{"formula": "clean Co(0001)", "case": "surface Co atom (bonded to 9 Co, and to 2 F of the adsorbate; 0.2 Å above the adsorbate-free surface's top heavy atom) beside reacted NF3 (split into N (on Co) and 3 × F (on Co)), coverage 1.19 per nm²", "xc": "r²SCAN ΔSCF on r²SCAN+rVV10 geometries", "remark": "its lab check passed, but had no case like this; its calibration, in a metal, may not carry over; other products may be lower; about the mean of a spin-split line", "Co 2p3/2 XPS peak position on a Fermi-referenced binding-energy scale calibrated with one measured line [eV]": 778.29}
{"formula": "pristine CoSi2(111) terminated by a complete Si–Co–Si triple layer", "case": "surface Co atom (bonded to 7 Si, and to S of the adsorbate; 0.7 Å below the adsorbate-free surface's top heavy atom) beside reacted COS (split into CO (on Co) and S (on Co and Si)), coverage 0.91 per nm²", "xc": "RPBE ΔSCF on r²SCAN+rVV10 geometries", "remark": "its lab check passed, but had no case like this; its calibration, in a metal, may not carry over; other products may be lower", "Co 2p3/2 XPS peak position on a Fermi-referenced binding-energy scale calibrated with one measured line [eV]": 778.37}